Calculated properties

ordered Hf0.5Zr0.5NbO4 (#25), (001) in-plane biaxial strain of +0.75% by GGA-PBE (remark: doubtful: the average over energy may be far from the value at the Fermi level itself, and can even change the other way) => N(E) within ~0.4 eV of EF 0.510 states/eV per atom
Co2AuCu3Sn6 (#149), +3.6% [11-20] uniaxial strain by GGA-PBEsol => N(E) within ~0.4 eV of EF 0.535 states/eV per atom, uniaxial stress σ (positive in tension) 3.282 GPa